First-principles data

crystal, space group, case, method, remark, result
amorphous InGaZnO₄ with a low mass density of 5.53 g cm⁻³, -, "O atom (bonded to 3 In and 1 Zn; to 3 In without the defect; 3.01 Å from the defect) at interstitial H (charge -1; as H on metal; nearest metals Zn at 1.7 Å, In at 1.9 Å, Ga at 3.1 Å, Ga at 3.4 Å and Zn at 3.4 Å)", LAK on r2SCAN geometries, "such values missed their lab check; a learned potential made the glass; usually not the lowest form at this charge; the sign means little, as η is near 1", oxygen-17 quadrupolar coupling C_Q 1.03 MHz
the gas-phase dissociative electron attachment e⁻ + AlH2(OiPr) → AlH2 + OiPr⁻, -, -, PBE0-D3(BJ)//ωB97X-D3(BJ), not checked against measurements, thermochemical onset at 0 K 3.10 eV
amorphous HfO2 with 6.7 OH per nm², -, "reaction O-H* + MoOF4 → O-MoOF3* + HF, 1.19 nm² cell, gas at 10 Pa", transition-state theory on ωB97M-V//r2SCAN+rVV10, r2SCAN+rVV10 missed its lab check on sticking probabilities; includes a rearrangement of the surface; one patch of a glass that a learned potential made; the adsorbed molecule has a nearly broken bond; the products lie above the transition state; the saddle covers only part of the step, "common logarithm of the net per-site reaction rate in s⁻¹ at 150 °C, competition from other reactions ignored -0.8; common logarithm of the net per-site reaction rate in s⁻¹ at 250 °C, competition from other reactions ignored 2.6; common logarithm of the net per-site reaction rate in s⁻¹ at 350 °C, competition from other reactions ignored 4.1; common logarithm of the net per-site reaction rate in s⁻¹ at 450 °C, competition from other reactions ignored 4.2"
gas-phase dissociative electron attachment e⁻ + TaF5(NMe3) → TaF5⁻ + NMe3, -, -, B2GP-PLYP-D3(BJ)//ωB97X-D3(BJ), not checked against measurements, thermochemical onset at 0 K 0.45 eV
Rh, Fm3̄m, "random distribution of interstitial oxygen, 12.0 defects per 100 lattice sites, static lattice, directionally averaged", r2SCAN + Kubo-Greenwood on PBEsol geometries, not checked against measurements, electrical resistivity in the T → 0 limit 44.7 micro-ohm cm; specific residual resistivity of the defects ρ0/c 3.7 μΩ cm per % of sites
gaseous iBu⁻, -, "singlet, anion of: isobutyl radical", ωB97X-D3(BJ), -, E_ZPE 3.145 eV
amorphous In-Ga-Zn oxide (In:Ga:Zn = 2:2:1), -, "In atom (bonded to 5 O; 3.07 Å from the defect) at interstitial H (charge -1; as H on metal; nearest metals Ga at 1.8 Å, In at 1.9 Å, Ga at 2.8 Å, In at 3.1 Å and In at 3.3 Å)", HSE06 on r2SCAN geometries, "such values missed their lab check, which had only other elements; a learned potential made the glass; usually not the lowest form at this charge", ¹¹⁵In quadrupolar coupling constant C_Q -211 MHz
Al₃Ti (001), I4/mmm, "outer planes as cut: Al2/AlTi/Al2/AlTi at depths of 0.0/2.2/4.3/6.5 Å, axes: 3.8 × 3.8 × 8.6 Å", optB88-vdW//rev-vdW-DF2, not checked against measurements, WF 4.4 eV
clean Ru(0001), -, "Cl atom (bonded to 3 Ru of the surface) of the adsorbed product of the step TiCl4 → TiCl3* + Cl*, adsorption density 0.99 nm⁻²", r2SCAN ΔSCF on r2SCAN+rVV10 geometries, "its lab check passed, but had no case like this; the product may have lower forms", binding energy Eb of the chlorine 2p3/2 level with respect to the Fermi energy after calibration to one experimental line 198.92 eV
interstitial O at the metastable form of the coincidence interface of IrAl(110) with O-terminated α-quartz SiO2(0001), -, "solute coverage 1 atom per 1.27 nm², 10:6 coincidence cell, 0° rotation, SiO₂ strained 1.4% and -0.6%", PBEsol, "the same calculation in r2SCAN missed its lab check; an idealized interface, with no sites tried inside the SiO2; the partner has distorted; the clean interface may be only metastable; the conductor would break within itself first; the fracture surfaces are metastable; the bare oxygen-rich face may have a lower form", "solute-induced change in the work of separation per solute atom in the Rice-Wang model, solute on the IrAl side after fracture (negative = embrittling) -1.82 eV"
amorphous SiO2 with 4.1 OH per nm², -, "etch step (*O)2Si(OH)2 + HF(g) → (*O)SiF(OH)2 + *OH (HF breaking the Si-O back bond, with a neighbouring group of the surface as the proton's relay), at a site where one Si atom starts bonded to O at 1.60, O at 1.63, O at 1.64, O at 1.64 Å, 1.45 nm² cell", ωB97M-V//r2SCAN+rVV10 with a CCSD(T) cluster correction, "r2SCAN+rVV10 missed its lab check on barriers; one patch of a glass that a learned potential made; one site of one small amorphous model; the surface is metastable, as it has a lower form", "barrier height measured from the adsorbed state 2.19 eV; energy of the transition state relative to the isolated reactants 1.59 eV; Eb,rev 2.11 eV"
subsurface oxygen occupying an interstitial position in Al-terminated theta-CuAl₂(001), -, "energetically most favourable site up to 2.15 Å into the slab, at 1.4 O atoms per square nanometre", rev-vdW-DF2, this method missed its lab check on pure metals, "E_abs (O reference: H₂O(g) − H₂(g), exothermic if < 0) -1.40 eV; relative energy (on-surface oxygen taken as zero) 0.71 eV"